the Al2 In1 (11-20) surface in P-3m1, no. 164 (7.5 Å film) was studied in WC (remark: doubtful: it includes the strain energy of another functional's geometry), where its surface formation energy equals 0.60 J/m^2. the Ni1 Si1 Zr1 (001) surface in I4/mmm, no. 139 (12.9 Å film) was studied in GGA-PBEsol, where its surface formation energy equals 1.96 J/m^2. the Ag1 Sc1 Se2 (001) surface in P212121, no. 19 (6.5 Å film) was studied in PET-OMat-S+D3(BJ) (machine-learned potential), where its surface formation energy equals 0.63 J/m^2. The (010) surface of InAl2As3 in Cc (12.3 Å film) was studied in AM05 (remark: doubtful: it includes the strain energy of another functional's geometry), where its surface formation energy equals 0.64 J/m^2. Within HSE, the Ag2 Na2 Se4 Th1 (001) surface in C2/m, no. 12 (6.9 Å film) is found to have a surface formation energy of 0.19 J/m^2. The (10-10) surface of YNi2Ge in P63/mmc (10.5 Å film) was studied in r²SCAN, where its surface formation energy equals 1.98 J/m^2. Within PET-OMAD-S (machine-learned potential), the O3 Pb2 (11-20) surface in R-3, no. 148 (5.8 Å film) is found to have a surface formation energy of 0.60 J/m^2. Within LDA, the Fe1 Ta1 Zr2 (110) surface in P4mm, no. 99 (6.6 Å film) (remark: doubtful: it includes the strain energy of another functional's geometry) is found to have a surface formation energy of 2.25 J/m^2. Within GGA-PBEsol, the Co1 Sn4 (110) surface in Ccce, no. 68 (10.9 Å film) is found to have a surface formation energy of 0.79 J/m^2. Within SevenNet-0 (machine-learned potential), the Ge1 Ni5 (100) surface in Cmmm, no. 65 (7.1 Å film) is found to have a surface formation energy of 1.69 J/m^2. Within GGA-PBEsol, the Co1 W1 (10-10) surface in P63/mmc, no. 194 (4.1 Å film) is found to have a surface formation energy of 3.51 J/m^2. The (100) surface of LaCuNiGe2 in P4/nmm (4.2 Å film) was studied in r2SCAN+rVV10, where its surface formation energy equals 1.43 J/m^2. the In6 P1 Sb5 (110) surface in C2/m, no. 12 (7.9 Å film) was studied in MACE-MPA-0 (machine-learned potential), where its surface formation energy equals 0.18 J/m^2. Within LDA, the Sb1 Sr2 (100) surface in I4/mmm, no. 139 (12.4 Å film) (remark: doubtful: it includes the strain energy of another functional's geometry) is found to have a surface formation energy of 0.60 J/m^2. the Ni1 Rh8 (110) surface in I4/mmm, no. 139 (16.9 Å film) was studied in MACE-MPA-0 (machine-learned potential), where its surface formation energy equals 2.29 J/m^2. Within HSE, the (10-10) surface of Ru5Ir in P-62m (16.2 Å film) (remark: doubtful: it includes the strain energy of another functional's geometry) is found to have a surface formation energy of 3.93 J/m^2. the Pt3 Ti1 (100) surface in I4/mmm, no. 139 (5.8 Å film) was studied in HISS (remark: doubtful: it includes the strain energy of another functional's geometry), where its surface formation energy equals 2.66 J/m^2. The (110) surface of V8Al in I4/mmm (18.9 Å film) was studied in GGA-PBEsol, where its surface formation energy equals 2.99 J/m^2. Within HSE, the As1 Cd4 I1 Se2 (100) surface in I-42m, no. 121 (12.4 Å film) is found to have a surface formation energy of 0.35 J/m^2. the Si1 Ta1 Zr1 (100) surface in P4/nmm, no. 129 (9.5 Å film) was studied in LDA (remark: doubtful: it includes the strain energy of another functional's geometry), where its surface formation energy equals 2.74 J/m^2. Within HSE, the La2 Ni1 S1 (001) surface in Cmcm, no. 63 (6.2 Å film) (remark: doubtful: it includes the strain energy of another functional's geometry) is found to have a surface formation energy of 0.98 J/m^2. Within HSE, the F6 Mn1 Sr1 (11-20) surface in R-3m, no. 166 (3.6 Å film) is found to have a surface formation energy of 0.20 J/m^2. Within HISS, the trirutile NiSb2O6 (100) surface (9.3 Å film) (remark: doubtful: it includes the strain energy of another functional's geometry) is found to have a surface formation energy of 1.55 J/m^2. the Bi1 In1 Sn1 (100) surface in I4mm, no. 107 (3.6 Å film) was studied in SOGGA (remark: doubtful: it includes the strain energy of another functional's geometry), where its surface formation energy equals 0.52 J/m^2.